rev-vdW-DF2 run on OH adsorbate layer on the Si termination of C49-TiSi₂(021) (axis convention a < c < b), A = 1.36 nm² (remark: the surface itself rearranges) finished: work function Φ at 9.6 nm⁻² = 3.42 eV, mean net charge per adsorbate from Bader analysis, coverage 9.6 per nm² = -0.81 e, work function Φ at 11.1 nm⁻² = 3.35 eV, mean net charge per adsorbate from Bader analysis, coverage 11.1 per nm² = -0.81 e, work function Φ at 17.7 nm⁻² = 3.29 eV, mean net charge per adsorbate from Bader analysis, coverage 17.7 per nm² = -0.81 e
B2GP-PLYP-D3(BJ)//ωB97X-D3(BJ) run on gas-phase dissociative ionization e⁻ + HfEtCl3 → HfCl3 + C2H5⁺ + 2 e⁻ (remark: not checked against measurements) finished: 0 K thermochemical threshold energy = 11.28 eV
r²SCAN+rVV10 run on Sc on the Hf sublattice paired with a missing O atom at the 180° ferroelectric domain wall on (010) in polar orthorhombic (Pca2₁) Hf₀.₅Zr₀.₅O₂, with the tetragonal pattern reversed and the polar layers in register, which is locally Pbca, cations ordered in planes that alternate along c, charge +1, defect at (0, 0, 0) and (0.25, -0.25, 0.25) of the non-polar parent's cell, 3-fold O site, one defect per 53 Å² of wall (remark: not checked against measurements; uncorrected for its images' field, which can attract the wall) finished: energy of attraction between the defect and the domain wall (negative if they repel) = 0.003 eV, absolute domain-to-domain energy difference of the defect = 0.000 eV
rev-vdW-DF2 run on Ni(EtCp) adsorbed on Ni/Si-terminated NiSi(111) (remark: this method missed its lab check) finished: formation energy w.r.t. Ni(s) + CH₄(g) + H₂(g) = 4.96 eV
rev-vdW-DF2 run on subsurface interstitial H under the Ru/Si-terminated CsCl-type RuSi(110) surface, energetically most favourable site 2.15–4.3 Å into the slab, at 1.4 H atoms per square nanometre finished: maximum host-atom displacement = 0.18 Å, lattice distortion energy of the host = 0.38 eV
ωB97M-V//ωB97X-D3(BJ) run on gas-phase dissociation SiCl2(NMe2)2⁺ → SiCl(NMe2)2 + Cl⁺ (remark: not checked against measurements) finished: fragmentation energy at 0 K = 9.93 eV
r²SCAN on r²SCAN+rVV10 geometries run on bare, unpassivated (110) RuAl, C atom (in C5H5Mg; bonded to H, 2 C and Mg; one of 5 alike) of reacted MgCp2 (split into C5H5Mg (on Al and Ru) and C5H5 (on Ru)), adsorbate coverage of 1.00 per nm² (remark: other products may be lower; a charge-transfer final state, so the main line may lie higher) finished: Bader charge of C with the core hole (hole charge included) = -1.29 e, adsorbate Bader electron gain in the core-hole state (overstates charge transfer) = 0.55
PBEsol run on Al substituting for Rh at the Σ5 (310)[001] symmetric tilt grain boundary in CsCl-type RhAl, one antisite atom per 0.84 nm² (remark: not checked against measurements) finished: impurity segregation energy at the most favourable site with respect to a substitutional lattice site in bulk RhAl (negative = exothermic) = -2.00 eV
rev-vdW-DF2 run on AlHI₂* → AlI₂* + H* on Al/Ni-terminated NiAl(110) (remark: this method missed its lab check) finished: Ea from the adsorbed reactant = 0.07 eV, apparent activation energy relative to the gas-phase reactant = -2.11 eV
ωB97M-V//r²SCAN+rVV10 run on OH-terminated amorphous SiO₂ (4.1 OH nm⁻²), reaction O-H* + SiMe(NMe2)3 → O-SiMe(NMe2)2* + HNMe2 (SiMe(NMe2)3 = tris(dimethylamino)(methyl)silane), supercell area of 1.45 nm² (remark: not checked against measurements; one patch of a glass that a learned potential made; the slab has a lower form) finished: adsorbed-product state energy with respect to the isolated reactants = -1.66 eV, E(separated products) − E(separated reactants) = -1.34 eV, desorption energy E_des of the gas-phase product = 0.32 eV
a collision-limit estimate on ωB97M-V//PBE0-D3(BJ) run on the gas-phase reaction [Sc(NCO)3]2 → 2 Sc(NCO)3 (remark: not checked against measurements) finished: log10 of an upper bound on the high-pressure rate constant in s⁻¹ at 200 °C = -5.0, log10 of an upper bound on the high-pressure rate constant in s⁻¹ at 300 °C = -0.7, log10 of an upper bound on the high-pressure rate constant in s⁻¹ at 400 °C = 2.3
ωB97M-V//ωB97X-D3(BJ) run on gaseous NbI4⁻, triplet, anion of: niobium tetraiodide (remark: the singlet is spin-contaminated, so the true gap is probably about twice this) finished: electronic energy of the singlet state with respect to the triplet state = 0.32 eV